With DFT (r2SCAN), we obtain for a Br-on-S substitution in As2SSc4Se in P2/m (sublattice concentration 1/4) a lattice constant a of 6.650 Å, a lattice constant b of 3.849 Å, a lattice constant c of 6.668 Å, a mean distance from the doped site to its 6 nearest neighbours of 2.909 Å and a change in volume per atom of 1.567 %.
With hybrid DFT (HSE06), we obtain for the AgCa6Pd5(010) surface in Cmmm (thickness t = 22.3 Å) a theoretical band gap of 0.0 eV.
With DFT (r2SCAN), we obtain for the GeInNi(110) surface in F-43m (thickness t = 10.4 Å) a density of states within about 0.2 eV of the Fermi level of 0.455 states/eV per atom.
With HISS, we obtain for the InKO2(11-20) surface in P63/mmc (thickness t = 6.6 Å) a theoretical band gap of 4.0 eV.